Simulation summary

Within DFT-r2SCAN, In2GaAlO6 in R3 is found to have a m$_{h}$* (harmonic average over directions) of 1.956 m0.

Within optB86b-vdW, orthorhombic GeSi$_{7}$ in Amm2 is found to have a m$_{h}$* (harmonic average over directions) of 0.206 m0.

Within DFT-PBE, tetragonal BaAl$_{2}$TiO$_{6}$ in P4/mmm (at the lattice parameters of BaAl$_{2}$HfO$_{6}$) is found to have a m$_{h}$* (harmonic average over directions) of 1.780 m0.

trigonal InAl$_{2}$As$_{3}$ in P3m1 was studied in PBEsol+D3, where its m$_{h}$* (harmonic average over directions) equals 0.172 m0.